{"compound": "FrKTl2Cl8", "space_group": "I-4, #82", "method": "r2SCAN+rVV10", "electron DOS mass mde [m_0]": 0.78, "conduction band effective density of states Nc at 300 K [cm⁻³]": 1.7e+19, "energy difference between the first and second conduction bands [eV]": 0.58, "hole effective mass [m_0]": 12, "valence band DOS mass [m_0]": 19, "effective density of states in the valence band at 300 K [cm⁻³]": 2.1e+21}
{"compound": "RbSbOSe", "space_group": "Cc, #9", "method": "r2SCAN+rVV10", "electron DOS mass mde [m_0]": 1.5, "conduction band effective density of states Nc at 300 K [cm⁻³]": 4.7e+19, "energy difference between the first and second conduction bands [eV]": 0.33, "hole effective mass [m_0]": 1.4, "valence band DOS mass [m_0]": 3.4, "effective density of states in the valence band at 300 K [cm⁻³]": 1.6e+20}
{"compound": "TiRhAs", "space_group": "F-43m, #216", "method": "r²SCAN", "electron DOS mass mde [m_0]": 1.4, "conduction band effective density of states Nc at 300 K [cm⁻³]": 4.2e+19, "energy difference between the first and second conduction bands [eV]": 0.27, "hole effective mass [m_0]": 0.79, "valence band DOS mass [m_0]": 2.6, "effective density of states in the valence band at 300 K [cm⁻³]": 1e+20}
{"compound": "Lu2CI2", "space_group": "P-3m1, #164", "method": "r2SCAN+rVV10", "electron DOS mass mde [m_0]": 1.7, "conduction band effective density of states Nc at 300 K [cm⁻³]": 5.5e+19, "energy difference between the first and second conduction bands [eV]": 3.18, "hole effective mass [m_0]": 0.63, "valence band DOS mass [m_0]": 1.3, "effective density of states in the valence band at 300 K [cm⁻³]": 3.5e+19}